{"compound": "an extra B atom in amorphous Ta36Si14N50", "system": "in one cell, at the highest saddle of the easiest endless path, with nearby atoms N 1.42, Si 1.94, Si 2.14, Ta 2.51, Ta 2.96 Å away, without zero-point energy", "method": "PBEsol on rescaled r²SCAN geometries", "remark": "not checked against measurements; for H in metallic glasses such barriers are mostly above the measured ones; a learned potential made the glass", "permeation activation energy of boron per atom, relative to α-rhombohedral B [eV]": 1.73, "diffusion activation energy [eV]": 2.63}
{"compound": "a shorted capacitor of polar (Pca21) HfO2 (001) between Mo(110) electrodes", "system": "10 cation planes thick, bcc Mo strained to fit the film, abrupt single-domain model, polarization counted from cubic fluorite", "method": "RPBE on r²SCAN+rVV10 geometries", "remark": "not checked against measurements", "electric field across the film thickness (negative when opposing the polarisation) [MV/cm]": 1.9}
{"compound": "H interstitial in 4:1:1 (In:Ga:Sn) amorphous In-Ga-Sn oxide", "system": "mean over samples, Fermi level at the conduction band minimum, against ½H2", "method": "DD-PBE0", "remark": "a learned potential made the glass; the activation energy is too high, to judge by measurements on In-Ga-Zn oxides", "formation energy of the most stable site plus percolation barrier for migration, charge +1 [eV]": 0.17}
{"compound": "monoclinic Hf0.5Zr0.5O2, space group P21/c, doped with lithium (6.25% of cation sites) and containing 4.69% compensating oxygen vacancies", "system": "stress-free, one quasi-random Hf15Zr15Li2O61 cell", "method": "r²SCAN", "mean static relative permittivity at constant strain": 18.0, "lowest principal low-frequency permittivity at constant strain, electronic plus ionic": 15.6, "middle principal static relative permittivity at fixed strain": 18.8, "maximum principal static dielectric constant, strain-clamped": 19.5}
{"compound": "α-aluminum(III) oxide", "space_group": "R-3c, rhombohedral", "system": "La-O pair (La(Al)–O(i)), charge 0, C1 symmetry", "method": "r²SCAN", "d(O–O) at the defect [angstrom]": 1.430, "net spin magnetic moment [Bohr magnetons]": 0}
{"compound": "P-4m2 GaAlAs2 with 3.4×10²⁰ Mg atoms/cm³ occupying 3.12% of the Al positions", "system": "ordered alloy, periodic array of neutral dopants, at the undoped r2SCAN lattice, no spin-orbit coupling", "method": "LAK on r²SCAN geometries", "remark": "not checked against measurements", "E_V − E_F (undoped host with the same number of holes in jellium) [eV]": 0.120}
{"compound": "YAG (yttrium aluminium garnet)", "system": "Cu incorporated on the Y sublattice", "method": "G0W0@r²SCAN + r²SCAN relaxation energies", "remark": "less sure for a partly filled d or f shell; the host's gap may be too narrow; not converged with the cell's size; not checked against measurements", "E(1−/2−) - E_VBM [eV]": 5.13}
{"compound": "amorphous In-Ga-Zn oxide (In:Ga:Zn = 1:3:6)", "system": "O atom (bonded to 2 Ga and 2 Zn; to 1 Ga and 2 Zn without the defect; 2.74 Å from the defect) at an O vacancy with one H 2.5 Å away (charge -1; as H on metal; the missing O was bonded to 1 Ga and 2 Zn; the metals nearest to the vacant site are Zn at 1.3 Å, Ga at 1.7 Å, Ga at 2.8 Å, Zn at 2.9 Å and Zn at 3.4 Å)", "method": "HSE06 on r²SCAN geometries", "remark": "such values missed their lab check; a learned potential made the glass; metals trap two of the electrons, and in HSE06 such forms are almost never as stable as charge +1", "¹⁷O NMR quadrupolar coupling parameter C_Q [MHz]": -2.29}
{"compound": "intermediate in the aqueous oxidation of the Si-Ge bond of Si(GeH3)3-GeH3 (a cluster model of SiGe) by H2O2 with NH3", "system": "3 further explicit waters, etchant at 1 mol/L, its parts already together, multistep oxidation; at this point: adduct", "method": "B3LYP-D4/C-PCM", "Si-Ge bond distance (bond to the leaving group) [angstrom]": 2.409, "d(Si–O) of the new bond [angstrom]": 1.923, "new bond–leaving group bond angle [deg]": 86}
{"compound": "the gas-phase oxidative addition PtCl2(CO)2 + Cl2 → PtCl4(CO)2", "method": "PW6B95-D3(BJ)//ωB97X-D3(BJ)", "remark": "the same calculation in ωB97M-V missed its lab check on activation energies; spin-contaminated", "Δ‡H at 298 K (singlet PES, referenced to separated reactants) [kJ mol⁻¹]": 199.8}
{"compound": "bixbyite diindium trioxide", "space_group": "Ia-3, cubic", "system": "N incorporated on the O sublattice, net spin 1 μB at charge 0 and 0 μB at charge -1", "method": "r²SCAN + one-dimensional multiphonon theory with HSE06 coupling", "remark": "the host also self-traps holes; from an extrapolated curve; other routes probably dominate; such values missed their lab check badly, and real capture can be far faster", "σ_p (direct multiphonon, 300 K, q = -1) [cm²]": 3.9e-15}
{"compound": "amorphous Si2N2O terminated with 1.7 NH2, 3.4 OH and 3.4 NH groups per nm²", "system": "etch step (*N)(*O)2Si(OH) + H2O(g) + H2O(g) → (*O)2Si(OH)2 + *NH + H2O(g) (H2O breaking the Si-N back bond, with a second H2O as the proton's relay), at the Si that starts bonded to O at 1.62, O at 1.63, O at 1.63 and N at 1.71 Å, whose 1.71 Å bond breaks, 1.18 nm² cell", "method": "HSE06-D3(BJ)//r²SCAN+rVV10", "remark": "one patch of a glass that a learned potential made; one site of one small amorphous model; the surface is metastable, as it has a lower form", "calculated electronic gap of the starting thin slab model, counting surface states [eV]": 5.24, "HOMO level of the slab before the etch step (E_vac = 0) [eV]": -6.43, "lowest unoccupied level of the slab relative to the vacuum level before reaction [eV]": -1.19, "calculated electronic gap of the thin slab model at the TS geometry, counting surface states [eV]": 5.14}
{"compound": "hexagonal lanthanum sesquioxide", "space_group": "P-3m1, trigonal", "system": "Y-Y pair (Y(La)–Y(La)), charge -1, spin 1/2, about C1 symmetry, nucleus: La with 7 O at 2.35 to 2.89 Å, with the most spin", "method": "HSE", "remark": "the defect's images may have set the spin's place; the isotropic part lacks core polarization", "¹³⁹La isotropic hyperfine coupling constant [MHz]": -6.49, "lanthanum-139 axial hyperfine parameter b (with A∥ = a + 2b) [MHz]": 5.93}
{"compound": "[Ti(C6H5O3)(OH)(H2O)3]²⁺ in aqueous solution", "system": "octahedral, singlet, ligand bound by 1 carbonyl O and 1 phenolic O; ligand, in any protonation state: maltolate", "method": "B3LYP-D4/C-PCM with 12 explicit outer waters", "average Ti–O_phenol distance [angstrom]": 1.900, "mean bond length from Ti to the ligand's carbonyl O [angstrom]": 2.100, "⟨r(Ti–O_OH)⟩ [angstrom]": 1.801, "average Ti–O distance to the coordinated water molecules [angstrom]": 2.027, "no. of H-bonds donated to outer H₂O": 7, "number of hydrogen bonds accepted from outer-sphere water molecules": 1}
{"compound": "clean Cu(111)", "system": "gain peak (mostly the bend of CH bonded to two C; the higher in wavenumber of 2 such) in the infrared difference spectrum (after less before, reacting groups only, field normal to the surface, 20 cm-1 line width) of the step aniline → NHPh* + H* (aniline dissociates at a bond to H), 0.9 nm² cell", "method": "r²SCAN+rVV10", "remark": "not checked against measurements; the product may have lower forms", "IR band strength gained per cell, quoted for a single line with the same peak height [km/mol]": 2.5}
{"compound": "CCCHCO/Ir(100)", "method": "RPBE//rev-vdW-DF2", "remark": "the same calculation in rev-vdW-DF2 missed its lab check", "formation energy referenced to gas-phase CH4, H2O and H2 [eV]": 6.02}